DFT results

Ga3Al2N2As3 in I-4m2, tetragonal, cell parameters taken from Ga3Al2N2P3; DFT (r2SCAN); mean nearest-neighbour (NN) spacing 2.126 Å; ⟨dNN⟩ (As site, 4-fold coordination) 2.328 Å
TiFe4Pd in F-43m, cubic, cell parameters taken from ZrFe4Pd; DFT (r2SCAN) (remark: doubtful); mean nearest-neighbour (NN) spacing 2.587 Å; ⟨dNN⟩ (Ti site, 16-fold coordination) 2.906 Å